DFT results

zirconium telluride (Zr3Te), (110) surface slab, ca. 10 Å thick
functional: DFT (LDA)
calculated band gap: 0.0 eV

indium scandium oxide (In3ScO6) (R-3, no. 148)
functional: DFT-HSE06
calculated band gap: 3.5 eV

(11-20) HfPo surface (P63/mmc, no. 194), 9.3-Å-thick slab
functional: DFT-r2SCAN
calculated band gap: 0.0 eV

Au-In compound Au5In (P2/m, no. 10), (110) facet, 8.5-Å-thick slab
functional: DFT-HSE06
calculated band gap: 0.0 eV

strontium nickel copper silicide (SrNiCuSi) (P-6m2, no. 187), (11-20) facet, 10.1-Å-thick slab
functional: DFT-HSE06
calculated band gap: 0.0 eV

(100) NiCaAsN surface (P4/nmm, no. 129), 5.5-Å-thick slab
functional: DFT-HSE06
calculated band gap: 0.0 eV

cesium scandium manganese bromide (CsScMnBr6) (P312, no. 149), (11-20) facet, 3.4-Å-thick slab
functional: DFT-r2SCAN
calculated band gap: 2.7 eV

sodium aluminum selenide (NaAlSe2) (I-42d, no. 122), (110) facet, 7.0-Å-thick slab
functional: GW (G0W0 from r2SCAN)
calculated band gap: 5.0 eV

La-Rh-Zn compound La2Rh2Zn, (001) surface slab, thickness ≈ 12 Å, indices referred to the ordered cell, Pt substituted for the outermost Rh
functional: DFT-PBEsol
calculated band gap: 0.0 eV

Pt-Ni-Cu compound PtNiCu6 (C2/m, no. 12)
functional: DFT-HSE06
calculated band gap: 0.0 eV

potassium chloride (KCl3) (P-1, no. 2)
functional: HSEsol
calculated band gap: 3.6 eV

Ti-Ir-Pd-Cu compound TiIrPdCu (F-43m, no. 216)
functional: HSE12s
calculated band gap: 0.0 eV

(11-20) LaSrAsS surface (R3m, no. 160), 4.3-Å-thick slab
functional: DFT-r2SCAN
calculated band gap: 1.8 eV

(0001) NiGeO3 surface (R-3, no. 148), 18.2-Å-thick slab
functional: HISS
calculated band gap: 5.4 eV

Y-Pd-Zn compound YPd6Zn5 (Cmmm, no. 65), (010) facet, 12.3-Å-thick slab
functional: DFT-HSE06
calculated band gap: 0.0 eV

(110) Ti3HfC2N2 surface (P4mm, no. 99), 8.7-Å-thick slab
functional: HISS
calculated band gap: 0.0 eV